Formula & Symmetry & Method & Bulk modulus [GPa] \\
\hline
ZrNb2WO4(AsO4)4 & P4 & r²SCAN+rVV10 & 69 \\
SrCuZn2 & R-3m & GGA-PBEsol & 52 \\